Simulation summary

| Crystal | Symmetry | Method | Result |
|---|---|---|---|
| In3Ga3SSe5 | Cm | r2SCAN+rVV10 | orientationally averaged effective hole mass (harmonic average) 0.304 m0 |
| Hf2PdNiSi2 | R3m | r2SCAN meta-GGA | orientationally averaged effective hole mass (harmonic average) 0.612 m0; isotropic shear modulus μ (Hill approximation) 78.18 GPa; E_VRH 201.7 GPa; elastic stiffness coefficient c11 265.9 GPa; elastic stiffness coefficient c12 112.0 GPa; elastic stiffness coefficient c13 100.4 GPa |